Computed values

TiHfSi2O8 in I-4m2 was studied in PBEsol, where its D_calc equals 5.555 g cm⁻³, its mean nearest-neighbour distance equals 1.700 Å, its unit-cell edge length a equals 6.440 Å, its lattice constant c equals 5.917 Å and its ⟨dNN⟩ (Ti site, 8-fold coordination) equals 2.113 Å.
Within MACE-MPA-0 (machine-learned potential), strontium orthogermanate in P2_1/c is found to have an E_form of -2.67 eV/atom.
SrPbHf2O6 in Imm2 was studied in OFR2, where its photon energy at which the absorption coefficient reaches 10 μm⁻¹ equals 4.093 eV, its reflectivity at 589 nm equals 17.25 %, its refractive index n (λ = 589 nm) equals 2.421, its optical constant k at λ = 589 nm equals 0.000, its refractive index n (λ = 193 nm) equals 2.281 and its optical constant k at λ = 193 nm equals 1.883.
Within r2SCAN+D3(BJ), TiSnBr6 in C2/m is found to have a modulus of rigidity (Hill average) of 11.10 GPa, a Hill-averaged Young's modulus of 28.09 GPa and a Poisson's ratio from the Hill-averaged bulk and shear moduli of 0.265.